Simulation summary

SevenNet-l3i5 (machine-learned potential) run on CaGeIn4O8 (R3m) finished: formation enthalpy = -1.68 eV atom⁻¹
DFT-LDA run on intermetallic ScPtBi (F-43m, cubic) finished: formation enthalpy = -1.00 eV atom⁻¹
r2SCAN meta-GGA run on intermetallic Mg2CdSc6In3 (C2/m, monoclinic) finished: formation enthalpy = -0.39 eV atom⁻¹
PET-OMat-S (machine-learned potential) run on barium calcium nitride (BaCaN12) (Pm, monoclinic) finished: formation enthalpy = -0.24 eV atom⁻¹
r2SCAN meta-GGA run on intermetallic VNi5 (Cmmm, orthorhombic) finished: formation enthalpy = -0.13 eV atom⁻¹
rev-vdW-DF2 run on Cd3Hg3S2Se4 (P3m1, trigonal) finished: formation enthalpy = -0.37 eV atom⁻¹
DFT (PBEsol) run on sodium potassium silver oxide (NaK2AgO2) (I4/mmm, tetragonal) finished: formation enthalpy = -0.93 eV atom⁻¹
DFT (PBEsol) run on Li2SrGeS4 (I-42m) finished: formation enthalpy = -1.29 eV atom⁻¹
SevenNet-l3i5 (machine-learned potential) run on zirconium niobium vanadium nitride (ZrNbVN3) (P-3m1, trigonal) finished: formation enthalpy = -1.22 eV atom⁻¹
r²SCAN+SOC run on Fr2NaScBr2Cl4 (I4/mmm) finished: formation enthalpy = -2.29 eV atom⁻¹
DFT (PBEsol) run on intermetallic MgScZr2 (P4mm, tetragonal) finished: formation enthalpy = -0.01 eV atom⁻¹
vdW-DF3-opt2 run on Ca4NBiTe (Cmcm, orthorhombic) finished: formation enthalpy = -1.31 eV atom⁻¹